Formula, System, Theory, Remark, ¹⁷O isotropic hyperfine coupling constant [MHz], Principal ¹⁷O hyperfine coupling constant of smallest magnitude [MHz], Intermediate-magnitude principal value of the ¹⁷O hyperfine tensor [MHz], Largest-magnitude principal component of the oxygen-17 hyperfine interaction [MHz]
amorphous In-Ga-O with In:Ga = 3:1, "O atom (neighbours In at 2.13 Å (which has 6 O), In at 2.17 Å (5 O), In at 2.19 Å (5 O), In at 2.27 Å (6 O); 3.29 Å from the defect) at an O vacancy with one H 3.2 Å away (charge 0; as H on metal; the missing O was bonded to 4 In; the metals nearest to the vacant site are In at 1.9 Å, In at 2.0 Å, In at 2.4 Å, In at 3.8 Å and In at 3.8 Å)", r²SCAN, not checked against measurements; a learned potential made the glass; it may ionize in a larger cell; this form is never the stable one in HSE06, -48.3, -41.6, -41.8, -61.5
amorphous In-Ga-Zn oxide (In:Ga:Zn = 3:2:1), "O atom (neighbours Ga at 2.03 Å (which has 4 O), Zn at 2.03 Å (4 O), In at 2.13 Å (4 O), In at 2.20 Å (6 O); 2.61 Å from the defect) at an O vacancy with one H 3.1 Å away (charge 0; as H on metal; the missing O was bonded to 2 In and 2 Ga; the metals nearest to the vacant site are Zn at 2.2 Å, In at 2.2 Å, In at 2.3 Å, In at 2.5 Å and Ga at 3.6 Å)", HSE06 on r2SCAN geometries, not checked against measurements; a learned potential made the glass; it may ionize in a larger cell; this form is never the stable one in HSE06, -54.9, -45.7, -46.0, -73.1